{"compound": "Ti2In", "space_group": "P63/mmc", "method": "r²SCAN", "elastic stiffness c33 [GPa]": 232.2, "elastic stiffness c44 [GPa]": 54.45, "Poisson's ratio (Hill)": 0.284, "longitudinal wave speed cL in a polycrystal [km s⁻¹]": 5.502, "transverse acoustic velocity vT in polycrystalline form [km s⁻¹]": 3.024, "Debye temperature from elastic wave velocities [K]": 379.9}
{"compound": "LaCoAl5", "space_group": "P4/mmm, #123", "method": "GGA-PBEsol", "elastic stiffness c33 [GPa]": 196.2, "elastic stiffness c44 [GPa]": 60.59, "Poisson's ratio (Hill)": 0.203, "longitudinal wave speed cL in a polycrystal [km s⁻¹]": 6.427, "transverse acoustic velocity vT in polycrystalline form [km s⁻¹]": 3.925, "Debye temperature from elastic wave velocities [K]": 491.0}
{"compound": "CuMg2AlTe4", "space_group": "I-42m", "method": "GGA-PBEsol", "elastic stiffness c33 [GPa]": 62.66, "elastic stiffness c44 [GPa]": 19.91, "highest Γ-point phonon frequency of the simulation cell [cm^-1]": 299.0, "Poisson's ratio (Hill)": 0.340, "longitudinal wave speed cL in a polycrystal [km s⁻¹]": 3.849, "transverse acoustic velocity vT in polycrystalline form [km s⁻¹]": 1.895}
{"compound": "KCs4CuO2Se", "space_group": "P4/mmm, #123", "method": "GGA-PBEsol", "elastic stiffness c33 [GPa]": 51.16, "elastic stiffness c44 [GPa]": 4.86, "Poisson's ratio (Hill)": 0.338, "longitudinal wave speed cL in a polycrystal [km s⁻¹]": 2.832, "transverse acoustic velocity vT in polycrystalline form [km s⁻¹]": 1.402, "Debye temperature from elastic wave velocities [K]": 145.4}
{"compound": "AgYAl", "space_group": "P63/mmc, #194", "method": "HSE", "elastic stiffness c33 [GPa]": 97.73, "elastic stiffness c44 [GPa]": 48.05, "Poisson's ratio (Hill)": 0.229, "longitudinal wave speed cL in a polycrystal [km s⁻¹]": 4.985, "transverse acoustic velocity vT in polycrystalline form [km s⁻¹]": 2.956, "Debye temperature from elastic wave velocities [K]": 348.7}
{"compound": "Rh6ZnGaSn4", "space_group": "P6/mmm, #191", "method": "r²SCAN", "elastic stiffness c33 [GPa]": 283.0, "elastic stiffness c44 [GPa]": 66.08, "Poisson's ratio (Hill)": 0.312, "longitudinal wave speed cL in a polycrystal [km s⁻¹]": 5.040, "transverse acoustic velocity vT in polycrystalline form [km s⁻¹]": 2.635, "Debye temperature from elastic wave velocities [K]": 330.3}
{"compound": "MgVGe", "space_group": "P4/nmm", "method": "HSE", "elastic stiffness c33 [GPa]": 212.6, "elastic stiffness c44 [GPa]": 56.89, "Poisson's ratio (Hill)": 0.252, "longitudinal wave speed cL in a polycrystal [km s⁻¹]": 6.009, "transverse acoustic velocity vT in polycrystalline form [km s⁻¹]": 3.461, "Debye temperature from elastic wave velocities [K]": 449.3}
{"compound": "ZrNiGe2", "space_group": "P4/nmm, #129", "method": "HSE", "elastic stiffness c33 [GPa]": 186.9, "elastic stiffness c44 [GPa]": 96.62, "Poisson's ratio (Hill)": 0.265, "longitudinal wave speed cL in a polycrystal [km s⁻¹]": 5.389, "transverse acoustic velocity vT in polycrystalline form [km s⁻¹]": 3.048, "Debye temperature from elastic wave velocities [K]": 400.0}
{"compound": "B2NP", "space_group": "P-4m2, #115", "method": "GGA-PBEsol", "elastic stiffness c33 [GPa]": 504.9, "elastic stiffness c44 [GPa]": 249.0, "Poisson's ratio (Hill)": 0.146, "empirically estimated Vickers hardness [GPa]": 32.45, "longitudinal wave speed cL in a polycrystal [km s⁻¹]": 12.71, "transverse acoustic velocity vT in polycrystalline form [km s⁻¹]": 8.180}
{"compound": "Cs2ZnF5", "space_group": "P4/mmm, #123", "method": "GGA-PBEsol", "elastic stiffness c33 [GPa]": 56.31, "elastic stiffness c44 [GPa]": 13.81, "Poisson's ratio (Hill)": 0.281, "longitudinal wave speed cL in a polycrystal [km s⁻¹]": 3.011, "transverse acoustic velocity vT in polycrystalline form [km s⁻¹]": 1.661, "Debye temperature from elastic wave velocities [K]": 199.8}
{"compound": "Ti3CN2", "space_group": "I4/mmm, #139", "method": "GGA-PBEsol", "elastic stiffness c33 [GPa]": 580.9, "elastic stiffness c44 [GPa]": 191.5, "Poisson's ratio (Hill)": 0.210, "longitudinal wave speed cL in a polycrystal [km s⁻¹]": 10.26, "transverse acoustic velocity vT in polycrystalline form [km s⁻¹]": 6.215, "Debye temperature from elastic wave velocities [K]": 965.8}
{"compound": "Ta5VC3", "space_group": "P3m1, #156", "method": "GGA-PBEsol", "elastic stiffness c33 [GPa]": 505.4, "elastic stiffness c44 [GPa]": 124.1, "Poisson's ratio (Hill)": 0.268, "longitudinal wave speed cL in a polycrystal [km s⁻¹]": 5.723, "transverse acoustic velocity vT in polycrystalline form [km s⁻¹]": 3.223, "Debye temperature from elastic wave velocities [K]": 452.3}
{"compound": "Ti2Pd2GeSi", "space_group": "R3m", "method": "B3LYP", "elastic stiffness c33 [GPa]": 246.3, "elastic stiffness c44 [GPa]": 46.53, "Poisson's ratio (Hill)": 0.331, "longitudinal wave speed cL in a polycrystal [km s⁻¹]": 5.710, "transverse acoustic velocity vT in polycrystalline form [km s⁻¹]": 2.871, "Debye temperature from elastic wave velocities [K]": 369.9}
{"compound": "SrPt2Hg3", "space_group": "P6/mmm, #191", "method": "HSE", "elastic stiffness c33 [GPa]": 172.9, "elastic stiffness c44 [GPa]": 36.41, "Poisson's ratio (Hill)": 0.352, "longitudinal wave speed cL in a polycrystal [km s⁻¹]": 3.063, "transverse acoustic velocity vT in polycrystalline form [km s⁻¹]": 1.465, "Debye temperature from elastic wave velocities [K]": 173.4}
{"compound": "Ni2Zn2Ge", "space_group": "P-3m1, #164", "method": "GGA-PBEsol", "elastic stiffness c33 [GPa]": 243.4, "elastic stiffness c44 [GPa]": 55.32, "isotropically averaged Drude plasma energy [eV]": 6.114, "in-plane Drude plasma frequency [eV]": 6.603, "Drude ħω_p (c-axis component) [eV]": 4.995, "⟨ρλ⟩ (orientational average) [10⁻¹⁶ Ω m²]": 8.989}
{"compound": "ordered PbGe0.75Sn0.25", "space_group": "P3m1, #156", "method": "HSE", "elastic stiffness c33 [GPa]": 75.57, "elastic stiffness c44 [GPa]": 16.70, "Poisson's ratio (Hill)": 0.317, "longitudinal wave speed cL in a polycrystal [km s⁻¹]": 2.892, "transverse acoustic velocity vT in polycrystalline form [km s⁻¹]": 1.496, "Debye temperature from elastic wave velocities [K]": 154.8}